tetragonal Ga3IrSr (space group #107) by r²SCAN -> unscreened plasma frequency 5.30 eV, √⟨v_F²⟩ 6.78 ×10⁵ m/s, resistivity–mean free path product (ρλ) 12.6 ×10⁻¹⁶ Ω m², minimum plasma energy ħω_p 4.39 eV, maximum Drude plasma frequency 5.70 eV, product of bulk resistivity and mean free path (ρ0λ) along the optimal axis 10.8 ×10⁻¹⁶ Ω m²